Simulation summary

r2SCAN+U predicts that MnGa2MoO6 (space group C2/c) has a me* of 6.60 m_0.
r2SCAN gives Hf5Si3N (space group P63/mcm) an interband imaginary permittivity ε″ at 3 eV of 17 and an interband imaginary permittivity ε″ at 5 eV of 11.
r2SCAN predicts that Y4Cu6MnS10 (space group P-1) has a n(Y 4d) per atom summed over filled states of 1.8, a n(Cu 3d) per atom summed over filled states of 9.7, a VBM-referenced center of mass of the occupied Cu 3d partial DOS of -2.18 eV, a n(Mn 3d) per atom summed over filled states of 5.3, a VBM-referenced center of mass of the occupied Mn 3d partial DOS of -3.02 eV and a n(S 3p) per atom summed over filled states of 4.9.
r2SCAN gives CuInSn4 (space group C2/c) an abs(CQ) for In of 116 MHz and an In NQR frequency ν_NQR (highest line) of 18.0 MHz.